At the r²SCAN level, rhombohedral HfZr3C3N in R3m shows a bare intraband plasma frequency ħω_p of 4.47 eV, a lowest principal unscreened plasma frequency of 3.41 eV, a lowest bulk plasmon energy of 16.32 eV, an absorptance averaged over the solar spectrum in the opaque limit of 56 %, a visible transmittance T_vis at a film thickness of 10 nm of 40 % and a bandwidth of hyperbolic dispersion of 0.00 eV.

At the r2SCAN+rVV10 level, triclinic Nd6RuBr10 in P-1 shows a formation enthalpy of -1.80 eV per atom.

At the r2SCAN+rVV10 level, monoclinic Ba5GaI5 in C2/m shows a shear modulus of 8.1 GPa, a tensile modulus of 20.2 GPa, a Poisson's ratio ν of 0.25, a ρ of 4.47 g cm⁻³, a bulk modulus (K) of 12.2 GPa and a universal anisotropy of 3.6.

According to r²SCAN, Ti4Fe3Ni in Pmmm has a net magnetic moment μ of 0.18 μB/atom.